crystal & symmetry & method & result & lab value \\
\hline
tetragonal Cu₂GaBSe₄ & I4̄ & DFT-HSE06 & computed least direct gap 2.11 eV & - \\
CuCr2O4 & I41/amd & HSE06+D3 & computed least direct gap 2.30 eV; density 5.58 g/cm³; energy above competing phases -2 meV/atom & density 5.4 g/cm³ (tetragonal spinel) \\